compound, system, functional, remark, quadrupole coupling eQVzz/h of ²⁷Al [MHz], field-gradient asymmetry η, net spin on the atom (in its Voronoi cell) [electrons], net s spin on the atom (in its PAW sphere) [electrons], net p spin on the atom (in its PAW sphere) [electrons], net d spin on the atom (in its PAW sphere) [electrons]
wurtzite aluminium nitride, "Zr–Ti defect pair (Zr_Al–Ti_Al), charge -1, spin 1/2, about Cs symmetry, nucleus: Al with 4 N at 1.85 to 1.91 Å, 4.08 Å from the atom with the most spin, mean of 2 alike", DFT-HSE06, the ground state is unsure, -2.66, 0.35, 0.024, -0.001, 0.001, 0.003